Task: estimate the r²SCAN result for rock-salt lanthanum nitride.
Answer: calculated electronic band gap 0.20 eV

Task: estimate the r2SCAN+rVV10 result for TiCu$_{4}$As$_{2}$P$_{2}$ (space group #156).
Answer: calculated electronic band gap 0.00 eV

Q: What does r2SCAN+rVV10 give for bismuth iridium oxide (Bi$_{2}$IrO$_{7}$) (space group #7)?
A: The calculated electronic band gap is 0.00 eV.

Q: What does HSE06 give for barium lead tungsten oxide (Ba$_{2}$PbWO$_{6}$) (space group #225)?
A: The calculated electronic band gap is 2.62 eV.

Q: What does HSE06 give for iron indium aluminum oxide (FeIn$_{2}$AlO$_{6}$) (space group #187)?
A: The calculated electronic band gap is 3.14 eV.

Task: estimate the HSE06 result for SiO2 (space group Ama2).
Answer: calculated electronic band gap 7.57 eV
Experiment gives SiO2 (phase not stated) a band gap of 9.0 eV (300 K).

Task: estimate the r2SCAN+U result for vanadium oxide (V$_{3}$O$_{4}$) (space group #69).
Answer: calculated electronic band gap 0.12 eV

Q: What does r2SCAN+rVV10 give for gallium molybdenum telluride (GaMoTe$_{2}$) (space group #2)?
A: The calculated electronic band gap is 0.09 eV.

Task: estimate the HSE06 result for tungsten molybdenum nitride (WMo$_{2}$N$_{6}$) (space group #63).
Answer: calculated electronic band gap 1.51 eV

Q: What does HSE06 give for CsRbAg2(NO3)2F2 (space group P-6m2)?
A: The calculated electronic band gap is 3.37 eV.

Q: What does HSE06 give for Zn7Be4Si5B2O24 (space group P1)?
A: The calculated electronic band gap is 5.40 eV.

Task: estimate the r2SCAN+rVV10 result for Zn$_{2}$TeSe (space group #115).
Answer: calculated electronic band gap 1.45 eV
Measurements on ZnSe0.5Te0.5 (alloy, F-43m) find a band gap of 2.3 eV.

Task: estimate the r²SCAN result for VRu3Si2 (space group Cmcm).
Answer: calculated electronic band gap 0.00 eV

Q: What does r²SCAN give for sodium iron nitride (NaFe$_{4}$N$_{4}$) (space group #166)?
A: The calculated electronic band gap is 0.00 eV.

Task: estimate the r²SCAN result for magnesium vanadium oxide (Mg$_{8}$VO$_{9}$) (space group #164).
Answer: calculated electronic band gap 1.97 eV

Task: estimate the HSE06 result for silver copper sulfide (AgCu$_{3}$S$_{8}$) (space group #148).
Answer: calculated electronic band gap 0.00 eV

Task: estimate the DD-r2SCANH result for MgAlBO$_{4}$ (space group #62).
Answer: calculated electronic band gap 10.55 eV

Q: What does G0W0 with spin-orbit coupling give for Ga$_{4}$Al$_{2}$Te$_{3}$S$_{3}$ (space group #8)?
A: The calculated electronic band gap is 2.27 eV.

Q: What does r2SCAN+rVV10 give for copper tantalum selenide (Cu$_{2}$Ta$_{2}$Se$_{5}$) (space group #4)?
A: The calculated electronic band gap is 0.00 eV.

Task: estimate the HSE06 result for AlGe$_{3}$N$_{5}$ (space group #4).
Answer: calculated electronic band gap 3.88 eV

Task: estimate the r2SCAN+U result for CaFeRuO4 (space group Pnma).
Answer: calculated electronic band gap 0.06 eV

Q: What does HSE06 give for CaReSiO$_{5}$ (space group #15)?
A: The calculated electronic band gap is 2.71 eV.

Task: estimate the r²SCAN result for BiCrNd<sub>3</sub>Tb<sub>3</sub>Te (space group P-6, no. 174) (treated as non-magnetic) (remark: 4f levels left out).
Answer: calculated electronic band gap 0.00 eV

Task: estimate the r²SCAN result for HfAl3Si (space group P-4m2) (no spin).
Answer: calculated electronic band gap 0.00 eV